PBEsol run on BaSr2Tl4O9 (space group R32) finished: formation energy = -1.48 eV atom⁻¹
LDA run on Cd1 Mg2 S4 Zn1 (space group P-4m2) finished: formation energy = -1.10 eV atom⁻¹
PBEsol run on Mg1 O6 Sn3 Zn2 (space group Fmm2) finished: formation energy = -1.51 eV atom⁻¹
r2SCAN run on Ba3 Fe2 Pb1 Se9 (space group P-3m1) finished: formation energy = -0.99 eV atom⁻¹
HSE06 run on Mo3IrAgAl3 (space group P3m1) (remark: doubtful: it includes the strain energy of another functional's geometry) finished: formation energy = -0.05 eV atom⁻¹
r2SCAN run on Mg1 Se3 Te2 Zn4 (space group P1) finished: formation energy = -0.82 eV atom⁻¹
PBEsol run on Lu2NS (space group R3m) finished: formation energy = -1.91 eV atom⁻¹
PET-OMAD-S (machine-learned potential) run on N2 Sr1 Zr1 (space group R-3m) finished: formation energy = -1.50 eV atom⁻¹
LDA run on Ca1 Mg1 O8 W2 (space group I-4) finished: formation energy = -2.79 eV atom⁻¹
optB88-vdW run on Ba2 Mg2 S3 Se1 (space group Pmm2) finished: formation energy = -2.11 eV atom⁻¹
LAK run on Ge1 Si2 V1 W2 (space group Cmmm) (remark: doubtful: it includes the strain energy of another functional's geometry) finished: formation energy = 0.25 eV atom⁻¹
r2SCAN run on Au1 In1 Zr1 (space group P6_3/mmc) finished: formation energy = -0.51 eV atom⁻¹